Computed values

Ge₂Hf (P6₂22, No. 180), (0001) surface plane, 7.0 Å thick film by r²SCAN → E_vac − EF 3.79 eV
Al₁₂Si (Im-3, No. 204), (001) surface plane, 7.6 Å thick film by HSE → theoretical band-gap energy 0.00 eV
Pd₃RuSc₄ (P4/mmm, No. 123), Fe at the Ru position, 1/4 substitution by r²SCAN → substitutional energy 1.75 eV
Ca₂S₄Sn (Pbam, No. 55), (100) surface plane, 10.6 Å thick film by HSE → surface energy σ 0.86 J m-2